Crystal  Symmetry  Case  Theory  Remark  Result
ZrRuN2  R-3m, #166  +2.4% shear strain between [0001] and [1-100]  BLYP  without LO-TO splitting  highest zone-center phonon frequency 565 cm-1
CaCu5-type LaCu5  P6/mmm, #191  -  PBE  -  density of states within about 0.2 eV of the Fermi level 0.679 states/eV per atom
Ca4SnPbO8  P2/m  -  mBJ  -  mean electron effective mass 0.74 m_e
Cs2AlGaS4  C2, #5  +2.4% biaxial strain in the (001) plane  r2SCAN  -  lattice constant a 7.699 Å; lattice constant b 12.67 Å; lattice constant c 5.823 Å; density 3.125 g/cm³; mean distance to the nearest neighbour 2.620 Å; shortest distance from Al to its first shell of neighbours 2.258 Å
Y2Sc4InN7  Cm, #8  -  PET-OMAD-S (machine-learned potential)  -  shear modulus (Hill average) 122.5 GPa; Young's modulus (Hill average) 300.4 GPa; Poisson's ratio (Hill average) 0.226; longitudinal speed of sound in a polycrystal 7.914 km/s; transverse speed of sound in a polycrystal 4.710 km/s; elastic Debye temperature 673.5 K
Ti4SSe4Te3  Pm, #6  -  rVV10  -  density 5.271 g/cm³; mean distance to the nearest neighbour 2.613 Å; lattice constant a 6.243 Å; lattice constant b 3.591 Å; lattice constant c 12.97 Å; β of the conventional cell 91.40 °
Mn2SiGe  P21, #4  +1.12% shear strain between [100] and [010]  PBE  -  mean distance to the nearest neighbour 2.327 Å; shortest distance from Mn to its first shell of neighbours 2.291 Å; longest distance from Mn to its first shell of neighbours 2.886 Å
Ba2TiTaO6  P4/mmm, #123  -  PBE  -  formation energy -2.99 eV/atom
Sr2ZnWO6  P21/c, #14  -  GLLB-SC  -  calculated band gap 5.11 eV
Ga6AlAs7  R3m, #160  -3% uniaxial strain along [1-100]  PBEsol  -  mean electron effective mass 0.04 m_e
anti-Ruddlesden–Popper Ca4Bi2O  -  -  PET-OMat-S (machine-learned potential)  -  elastic constant C44 23.91 GPa; Poisson's ratio (Hill average) 0.234; longitudinal speed of sound in a polycrystal 3.972 km/s; transverse speed of sound in a polycrystal 2.341 km/s; elastic Debye temperature 257.3 K
Sr3V2O5Br2  I4/mmm, #139  -  MACE-MPA-0 (machine-learned potential)  doubtful: it relaxed to a cell whose proportions differ from the given one's by over 8%  lowest optical phonon at the zone centre (negative if imaginary) -47.77 cm⁻¹